Simulation summary

BaPbNb$_{2}$N$_{2}$O$_{4}$ (space group No. 107) by DFT (PBEsol) (remark: doubtful: the cell and its end members may not have kept one structure) → ΔH$_{mix}$ relative to PbNbNO$_{2}$ (I4cm) and BaNbNO$_{2}$ (I4cm) 4.726 meV per atom